First-principles data

Formula & Symmetry & Case & Functional & Remark & Result \\
\hline
SiHI* → SiI* + H* step on the Si-terminated RhSi(011) slab (MnP prototype, axes b < a < c) & - & - & optB88-vdW//rev-vdW-DF2 & not checked against measurements & reaction energy (each species adsorbed separately) 0.11 eV \\
gaseous W(PF3)3 & - & name: tris(trifluorophosphine)tungsten & binary-encounter-Bethe (BEB) theory on Hartree-Fock orbitals with an ωB97M-V threshold & not checked against measurements; Hartree-Fock's electronic state may differ from DFT's & total electron-impact ionization cross section at 10 eV 0.563 Å²; total electron-impact ionization cross section at 12 eV 1.53 Å²; total electron-impact ionization cross section at 15 eV 2.83 Å²; total electron-impact ionization cross section at 20 eV 5.19 Å²; total electron-impact ionization cross section at 30 eV 11.1 Å²; total electron-impact ionization cross section at 50 eV 17.3 Å² \\
O3(ads) on Cu(111) & - & - & RPBE//rev-vdW-DF2 & the same calculation in rev-vdW-DF2 missed its lab check; some starts fell apart, so it may be short-lived & adsorption energy (negative if bound) -1.52 eV; formation energy (against H2O(g) and H2(g)) 7.04 eV \\
L12 NbRu3 & Pm-3m & - & r2SCAN+SOC & not checked against measurements & product ρλ of resistivity and mean free path (constant mean free path) 4.92 ×10⁻¹⁶ Ω m² \\
the reaction cyclo[CH2CH2CHCHCH]* → CpH* + H* on Al/Sc-terminated Al3Sc(111) & - & - & optB88-vdW//rev-vdW-DF2 & not checked against measurements & reaction energy (each species adsorbed separately) -0.18 eV \\
the aqueous oxidation of the Ge-Ge bond of Ge(OH)3-GeH3 (a cluster model of germanium) by peracetic acid & - & 3 further explicit waters, etchant at 1 mol/L, multistep oxidation & ωB97M-V/SMD//B3LYP-D4 & this method missed its lab check; ωB97M-V's barriers for Ge and SiGe are far above those from measured etch rates & gas-phase electronic part of the Gibbs energy barrier at 25 °C 34.0 kJ/mol; continuum solvation part of the Gibbs energy barrier at 25 °C 16.1 kJ/mol; zero-point part of the Gibbs energy barrier at 25 °C 9.0 kJ/mol; thermal enthalpy part of the Gibbs energy barrier at 25 °C -5.4 kJ/mol; entropic (-TΔS) part of the Gibbs energy barrier at 25 °C 66.8 kJ/mol \\
MoSi2 & I4/mmm, #139 & silicon-site titanium & GGA-PBEsol & not checked against measurements & formation energy relative to that of Ti's most stable site (extreme Mo-rich limit, where a native defect costs no energy) 0.00 eV; formation energy relative to that of Ti's most stable site (extreme Si-rich limit, where a native defect costs no energy) 5.67 eV; formation energy relative to that of Ti's most stable site (chemical potentials midway between their two extremes) 1.36 eV \\
reaction Ti(CH3)* → Ti* + CH3* on Al-terminated Al3Ti(110) & - & - & rev-vdW-DF2 & this method puts whole depositions too far uphill & reaction energy (each species adsorbed separately) 0.60 eV \\
bare monoclinic HfO2(-111) & - & ordered monolayer of the sulfonic acid C4H10O3S (R-SO3H → RSO3* + H*, R = butyl, H* on a surface anion), 4.58 molecules per nm², 2 per cell & optB88-vdW on rev-vdW-DF2 geometries & not checked against measurements & reaction energy per molecule (from the uncoated surface and the gas, negative if favourable) -2.84 eV \\
cleavage of iodine from surface-bound SiI3CH3, with SiI2CH3 and I both staying adsorbed, on TaSi2(10-12) terminated by silicon & - & - & RPBE//rev-vdW-DF2 & the reactant is unbound in this method, so this means little & activation barrier from the adsorbed reactant 0.30 eV \\
gas-phase dissociative ionization e⁻ + Ir(hfac)(CO) → Ir(hfac) + CO⁺ + 2 e⁻ & - & hfac: hexafluoroacetylacetonato & B2GP-PLYP-D3(BJ)//ωB97X-D3(BJ) & not checked against measurements & thermochemical threshold energy at 0 K 17.12 eV \\
Mo & Im-3m, #229 & hop of a single Zr impurity into an adjacent Mo vacancy, 2.73 Å jump with fractional vector 0.5, 0.5, 0.5 & GGA-PBEsol & not checked against measurements & energy barrier 0.79 eV \\
isolated neutral P–Ag diatomic system & - & lowest electronic state found, spin-unrestricted & scalar-relativistic r2SCAN & - & expectation value of S² (2 Å apart) 2.01; expectation value of S² (2.2 Å apart) 2.01 \\
gas-phase reaction Co(CO)3 → Co(CO)2 + CO & - & - & a collision-limit estimate on ωB97M(2)//PBE0-D3(BJ) & not checked against measurements & log10 of an upper bound on the high-pressure rate constant in s⁻¹ (200 °C) 0.9; log10 of an upper bound on the high-pressure rate constant in s⁻¹ (300 °C) 3.7; log10 of an upper bound on the high-pressure rate constant in s⁻¹ (400 °C) 5.7 \\
chlorine interstitial (Cl_i) in a-In-Ga-Zn-O with In:Ga:Zn = 2:3:1 & - & at a site where it rests at charge -1 as a chloride ion, with Cl bonded to In at 2.56 Å, In at 2.74 Å, Fermi level at the conduction band minimum, against ½Cl2 & HISS & a learned potential made the glass; not checked against measurements; one site in one model; includes a lasting rearrangement of the glass & formation energy (charge -1) -0.99 eV \\
RuCp2 adsorbed on Si(100)-(2×1), with one NH2 and one H on each dimer, and every NH2 on the same side of the row & - & coverage 0.85 per nm², intact & r2SCAN+rVV10 & - & shortest nonbonded distance from adsorbate Ru to surface H 2.74 Å; largest change in Ru-C bond length on adsorption 0.019 Å \\
CoSi2 & - & B-steps, running along a close-packed direction with triangular microfacets, on the (111) surface, fluorite structure, unreconstructed, terrace ending in a whole Si-Co-Si layer, one layer high, from the vicinal (221) surface with terraces 10.8 Å wide, second lowest-energy edge termination in PBEsol at midway chemical potentials, whose least coordinated atom is Si with 4 neighbours, with 1 more Si atom per period than the crystal and its terraces would have & LDA on rescaled PBEsol geometries & rough, as it depends on the slab's thickness; such dipoles came out smaller than the few measured ones & step dipole moment per period (positive if it lowers the work function) -0.037 D \\
lone Ru adatom on an Si-doped Ru(0001) surface (1/4 of top-layer sites substituted) & - & - & GGA-PBEsol & the added element's arrangement is assumed & energy change on exchange with a surface atom -1.196 eV \\
β-Si3N4(0001) with 6.0 NH2/nm² and 6.0 NH/nm² & - & band of the symmetric N-H stretch of NH2 bonded to Si (2 modes per cell) at the reacting site after the step N-MoF5* + NH3 → N-MoF4(NH2)* + HF (earlier: MoF6 binds at N-H and loses F as HF; one surface proton had also moved), 1.5 nm² cell & r2SCAN+rVV10 & such values missed their lab check in r2SCAN+rVV10; the product may have lower forms & harmonic wavenumber (intensity-weighted mean) 3501 cm-1; anharmonic wavenumber (Morse estimate) 3343 cm-1; harmonic wavenumber with D in place of H 2531 cm-1 \\
clean C54-TiSi2(001) slab & - & O atom (bonded to Mo, and to Ti of the surface) of intact adsorbed MoO2Cl2, coverage 0.64 per nm² & RPBE ΔSCF on r2SCAN+rVV10 geometries & not checked against measurements; the thin slab distorts; the surface is metastable, as it has a lower form; partly dissociated, with a bond stretched by over 18%; at best metastable, as a reacted form is lower & core-level O 1s binding-energy shift (relative to O bonded to Mo in gaseous MoO2Cl2, after adding the adsorbate-free surface's work function) -4.77 eV \\
gas-phase ligand exchange Ir(acac)(CO)2 + AlI3 → IrI(CO)2 + Al(acac)I2 & - & acac: acetylacetonate & PW6B95-D3(BJ)//ωB97X-D3(BJ) & not checked against measurements & reaction enthalpy at 298 K -74.6 kJ/mol \\
H_i near the HfO2/SiO2/Si0.75Ge0.25(001) interface (Si0.75Ge0.25 strained to Si) & - & 1.6 Å into the amorphous SiO2 from interface 4, the lower (001) face of Si0.75Ge0.25 against SiO2, bonded to 1 O at charge +1, bonded to 1 Si at charge -1 & HSE06 hybrid DFT & one site in one model; the H stays a proton, with its electrons on the stack's own atoms; this method missed its lab check & isotropic Si-29 hyperfine coupling of the atom with the most spin (charge state 0) -457.4 MHz \\
the gas-phase ion-pair formation e⁻ + Al(C5Me5)Me2 → AlMe2⁺ + C5Me5⁻ + e⁻ & - & - & ωB97M-V//ωB97X-D3(BJ) & not checked against measurements & thermochemical threshold energy at 0 K 8.13 eV \\
reaction Cu(hfac)2* → Cu(hfac)* + hfac* on Al-terminated θ-CuAl2(001) precovered with 1.1 hfac per nm² & - & 1.83 nm² cell, hfac: hexafluoroacetylacetonate & harmonic transition-state theory on r2SCAN+rVV10//rev-vdW-DF2 & the same calculation in rev-vdW-DF2 missed its lab check on clean surfaces' barriers; the surface itself rearranges; the layer rearranges into a higher form than its reference, and a lower one may exist; only an estimate, as no saddle converged; may be too fast, as any rise to the separated fragments isn't counted & log10 of the forward rate constant in s⁻¹ (200 °C) 11.6; log10 of the forward rate constant in s⁻¹ (300 °C) 11.8; log10 of the forward rate constant in s⁻¹ (400 °C) 11.8 \\